Calculated properties

Within LAK + Boltzmann transport with a constant mean free path, MgCu4In in F-43m (r2SCAN structure) (remark: not checked against measurements) is found to have a transverse Lorentz-force magnetoresistance Δρ/ρ (mean over three axes, B × MFP = 100 T nm) of 1.6 %, a transverse Lorentz-force magnetoresistance Δρ/ρ (mean over three axes, B × MFP = 1000 T nm) of 45 %, a longitudinal orbital magnetoresistance Δρ/ρ at Bℓ = 100 T nm, averaged over three axes of 0.90 % and a longitudinal orbital magnetoresistance Δρ/ρ at Bℓ = 1000 T nm, averaged over three axes of 23 %. CaNiIn₂ in Cmcm (r2SCAN-relaxed structure, a < c < b) was studied in r2SCAN+SOC + Boltzmann transport with a constant mean free path (remark: not checked against measurements), where its transverse Lorentz-force magnetoresistance Δρ/ρ (mean over three axes, B × MFP = 100 T nm) equals 3.0 %, its transverse Lorentz-force magnetoresistance Δρ/ρ (mean over three axes, B × MFP = 1000 T nm) equals 71 %, its longitudinal orbital magnetoresistance Δρ/ρ at Bℓ = 100 T nm, averaged over three axes equals 0.70 % and its longitudinal orbital magnetoresistance Δρ/ρ at Bℓ = 1000 T nm, averaged over three axes equals 14 %.